(110) Ta₃Ag₂ surface (I4/mmm), 9.5 Å thick film | r2SCAN+SOC | work function 4.6 eV